Calculated properties

compound  system  method  remark  A_iso(¹³C) [MHz]  b(¹³C) (where A∥ = a + 2b) [MHz]
4H-carborundum  complex of arsenic incorporated on the silicon sublattice and oxygen incorporated on the carbon sublattice, 4H polytype, charge +2, spin 1/2, on the hexagonal site of C and the quasi-cubic site of Si, about Cs symmetry, nucleus: C with 3 Si at 1.89 to 1.91 Å and 1 As at 1.90 Å, 1.9 Å from the atom with the most spin, mean of 2 alike  r2SCAN on HSE06 geometries  in a test radical the isotropic part was over 25% off the all-electron value  16.1  8.34